Calculated properties

InSb2Se4Cl in No. 12 was studied in r²SCAN, where its crystallographic density Dx equals 5.22 g/cc, its ΔE vs. competing phases equals 3 meV atom⁻¹ and its cohesive energy (E_coh) equals 2.92 eV per atom.
CsB3Se5 in P21 was studied in r²SCAN+rVV10, where its crystallographic density Dx equals 3.97 g/cc and its cohesive energy (E_coh) equals 4.13 eV per atom.
Cu5GaTe4 in No. 121 was studied in r²SCAN+rVV10, where its crystallographic density Dx equals 6.71 g/cc, its ΔE vs. competing phases equals 157 meV atom⁻¹, its cohesive energy (E_coh) equals 3.38 eV per atom and its Fermi-level density of states equals 0.15 per eV per atom.
Within r²SCAN, K8LiTe in No. 156 is found to have a crystallographic density Dx of 1.17 g/cc, a ΔE vs. competing phases of 32 meV atom⁻¹, a cohesive energy (E_coh) of 1.41 eV per atom and a Fermi-level density of states of 0.56 per eV per atom.
Within rev-vdW-DF2, Ba8Bi3C6H6Te3I4F15 in No. 143 is found to have a crystallographic density Dx of 5.25 g/cc and a ΔE vs. competing phases of 30 meV atom⁻¹.
Cs2LaGaTe4 in No. 12 was studied in r²SCAN, where its crystallographic density Dx equals 4.54 g/cc, its ΔE vs. competing phases equals 104 meV atom⁻¹ and its cohesive energy (E_coh) equals 3.39 eV per atom.
FePd3 in No. 139 was studied in r²SCAN, where its crystallographic density Dx equals 10.82 g/cc, its ΔE vs. competing phases equals 6 meV atom⁻¹, its cohesive energy (E_coh) equals 4.39 eV per atom and its Fermi-level density of states equals 0.46 per eV per atom.
Experimentally, CuGaO2 (R-3m) has a density of 6.034 g/cm³ (X-ray). β-CuGaO2 was studied in r²SCAN+U, where its crystallographic density Dx equals 5.79 g/cc and its ΔE vs. competing phases equals 128 meV atom⁻¹.
Within r²SCAN, Th3SnO8 in No. 13 is found to have a crystallographic density Dx of 9.21 g/cc, a ΔE vs. competing phases of 49 meV atom⁻¹ and a cohesive energy (E_coh) of 7.21 eV per atom.
HgTe2 in No. 205 was studied in r²SCAN+rVV10, where its crystallographic density Dx equals 7.98 g/cc, its ΔE vs. competing phases equals 102 meV atom⁻¹, its cohesive energy (E_coh) equals 1.92 eV per atom and its Fermi-level density of states equals 0.16 per eV per atom.
As measured, Sm3CuGeS7 (P63) has a density of 5.3768 g/cm³ (hexagonal, calculated from X-ray cell). Sm3CuGeS7 in No. 173 was studied in HSE06, where its crystallographic density Dx equals 5.31 g/cc and its ΔE vs. competing phases equals -44 meV atom⁻¹.
YTc2 in No. 15 was studied in r²SCAN, where its crystallographic density Dx equals 8.54 g/cc, its ΔE vs. competing phases equals 33 meV atom⁻¹, its cohesive energy (E_coh) equals 5.69 eV per atom and its Fermi-level density of states equals 0.92 per eV per atom.
BeMo2O4 in No. 46 was studied in r²SCAN+U, where its crystallographic density Dx equals 6.18 g/cc and its ΔE vs. competing phases equals 115 meV atom⁻¹.
Within r²SCAN, Pt3Al4Si4 in No. 72 is found to have a crystallographic density Dx of 7.46 g/cc, a ΔE vs. competing phases of 292 meV atom⁻¹, a cohesive energy (E_coh) of 4.97 eV per atom and a Fermi-level density of states of 0.21 per eV per atom.
Hf4SiB7 in No. 187 was studied in r²SCAN, where its crystallographic density Dx equals 10.69 g/cc, its ΔE vs. competing phases equals 153 meV atom⁻¹, its cohesive energy (E_coh) equals 6.98 eV per atom and its Fermi-level density of states equals 0.17 per eV per atom.
Sr2Ca2Dy2NiAl2O11 in C2/m was studied in r²SCAN, where its crystallographic density Dx equals 6.01 g/cc and its ΔE vs. competing phases equals 17 meV atom⁻¹.
Within r²SCAN, Sc6N7 in No. 164 is found to have a crystallographic density Dx of 4.13 g/cc, a ΔE vs. competing phases of 159 meV atom⁻¹, a cohesive energy (E_coh) of 6.29 eV per atom and a Fermi-level density of states of 0.14 per eV per atom.
Within r²SCAN+rVV10, Ti3Ru3AsP2 in Cm is found to have a crystallographic density Dx of 7.77 g/cc, a ΔE vs. competing phases of -5 meV atom⁻¹, a cohesive energy (E_coh) of 6.03 eV per atom and a Fermi-level density of states of 0.70 per eV per atom.
LiBe3Al4B4 in No. 215 was studied in r²SCAN, where its crystallographic density Dx equals 2.44 g/cc, its ΔE vs. competing phases equals 58 meV atom⁻¹, its cohesive energy (E_coh) equals 4.40 eV per atom and its Fermi-level density of states equals 0.14 per eV per atom.
Within r²SCAN, Pr2Co3Al9 in Cmcm is found to have a crystallographic density Dx of 5.11 g/cc, a ΔE vs. competing phases of 39 meV atom⁻¹ and a Fermi-level density of states of 0.46 per eV per atom.
Within r²SCAN, Co2Ti10N5I3 in P-4m2 is found to have a crystallographic density Dx of 4.92 g/cc, a ΔE vs. competing phases of 106 meV atom⁻¹, a cohesive energy (E_coh) of 5.41 eV per atom and a Fermi-level density of states of 0.39 per eV per atom.
LiZnGaAs2 in No. 115 was studied in r²SCAN, where its crystallographic density Dx equals 5.00 g/cc, its ΔE vs. competing phases equals 75 meV atom⁻¹ and its cohesive energy (E_coh) equals 2.81 eV per atom.
CuMgS2 in No. 160 was studied in r²SCAN, where its crystallographic density Dx equals 3.16 g/cc, its ΔE vs. competing phases equals 131 meV atom⁻¹, its cohesive energy (E_coh) equals 3.73 eV per atom and its Fermi-level density of states equals 0.58 per eV per atom.
Within r²SCAN+rVV10, Cu11CoIn4S16 in No. 115 is found to have a crystallographic density Dx of 4.75 g/cc, a ΔE vs. competing phases of 27 meV atom⁻¹, a cohesive energy (E_coh) of 3.91 eV per atom and a Fermi-level density of states of 0.59 per eV per atom.
InMoO3 in No. 161 was studied in r²SCAN+U, where its crystallographic density Dx equals 6.89 g/cc.
Ca4Ta3NbN8 in No. 166 was studied in r²SCAN, where its crystallographic density Dx equals 7.83 g/cc, its ΔE vs. competing phases equals 26 meV atom⁻¹, its cohesive energy (E_coh) equals 6.23 eV per atom and its Fermi-level density of states equals 0.32 per eV per atom.
Ba5Pt2W2O15 in No. 150 (nonmagnetic calculation) was studied in r²SCAN, where its crystallographic density Dx equals 8.43 g/cc and its cohesive energy (E_coh) equals 5.71 eV per atom.
Within r²SCAN+U, Bi3Co2NbO9 in No. 14 is found to have a crystallographic density Dx of 8.53 g/cc.
Within r²SCAN+rVV10, MgAuSb in No. 216 is found to have a crystallographic density Dx of 8.49 g/cc, a ΔE vs. competing phases of -69 meV atom⁻¹, a cohesive energy (E_coh) of 3.27 eV per atom and a Fermi-level density of states of 0.13 per eV per atom.
KInSb3P in No. 11 was studied in r²SCAN, where its crystallographic density Dx equals 4.61 g/cc, its ΔE vs. competing phases equals 53 meV atom⁻¹ and its cohesive energy (E_coh) equals 2.67 eV per atom.
ZnGa2GeN4 in No. 7 was studied in r²SCAN, where its crystallographic density Dx equals 6.07 g/cc, its ΔE vs. competing phases equals 7 meV atom⁻¹ and its cohesive energy (E_coh) equals 4.23 eV per atom.
In the lab, Cu2NiTiO4 (CuFeO2 type, R-3m) shows a density of 5.48 g/cm³ (X-ray density). Within r²SCAN+U, Cu2NiTiO4 in No. 12 is found to have a crystallographic density Dx of 5.48 g/cc and a ΔE vs. competing phases of 7 meV atom⁻¹.